Computed values

Compound & Space group & Method & Result \\
\hline
rhombohedral AmCl6KRb2 & R-3m, No. 166 & r²SCAN+rVV10 & normalized first moment of the occupied Am 5f projected density of states about the VBM -0.64 eV; chlorine 3p occupation number per atom 5.6; normalized first moment of the occupied Cl 3p projected density of states about the VBM -2.61 eV \\
monoclinic Li2Rb2Te4Th & C2/m, No. 12 & r²SCAN+rVV10 & normalized first moment of the occupied Te 5s projected density of states about the VBM -9.62 eV; tellurium 5p occupation number per atom 4.9; normalized first moment of the occupied Te 5p projected density of states about the VBM -1.23 eV \\
tetragonal In2Se2Te & I4_1md, No. 109 & r²SCAN+rVV10 & normalized first moment of the occupied Te 5p projected density of states about the VBM -1.30 eV; selenium 4p occupation number per atom 4.5; normalized first moment of the occupied Se 4p projected density of states about the VBM -2.28 eV \\
Na2TlAg3Br6 & C2/m & r²SCAN+rVV10 & normalized first moment of the occupied Br 4p projected density of states about the VBM -2.91 eV \\